First-principles data

With hybrid DFT (HSE06), we obtain for a substitutional Al impurity at the Ga site (AlGa) (next to 8 Ta) in Ta6Ga5 (#194) (site fraction 1/20) a density of states N(E) averaged over approximately EF ± 0.4 eV of 0.309 states/eV per atom.
With WC, we obtain for a neutral H interstitial in FePt3 (P63/mmc) (24-atom cell) a density of states N(E) averaged over approximately EF ± 0.4 eV of 0.974 states/eV per atom, a spin polarisation near the Fermi level of -26.54 %, a total magnetization of the cell of 26.7 μB and a highest spin magnetic moment among all atomic sites of 3.236 μB.
Calculations on a neutral Al self-interstitial (Al(i)) in Ag5Al (#123) (simulation box of 24 atoms) with hybrid DFT (HSE06) yield a density of states N(E) averaged over approximately EF ± 0.4 eV of 0.202 states/eV per atom.
With DFT (r2SCAN), we obtain for a neutral Ca-on-Au antisite in CaAu2In (Fm-3m) (32-atom cell) a density of states N(E) averaged over approximately EF ± 0.4 eV of 0.385 states/eV per atom.
With hybrid DFT (HSE06), we obtain for Nb4VC5 (C2/m) a density of states N(E) averaged over approximately EF ± 0.4 eV of 0.303 states/eV per atom.
With r2SCAN+SOC, we obtain for a substitutional Ti impurity at the Sc site (TiSc) in Sc4Zr (#12) (site fraction 1/24) a density of states N(E) averaged over approximately EF ± 0.4 eV of 1.459 states/eV per atom.
Calculations on Li substituting for Ru in CsCl-type RuSi (Pm-3m) (1 in 16) with HSE03 yield a density of states N(E) averaged over approximately EF ± 0.4 eV of 0.166 states/eV per atom.
With r2SCAN+rVV10, we obtain for a substitutional Fe impurity at the Ni site (FeNi) (site 1 of 2) in G-phase Ti6Ni7Al16 (site fraction 1/7) a density of states N(E) averaged over approximately EF ± 0.4 eV of 0.456 states/eV per atom.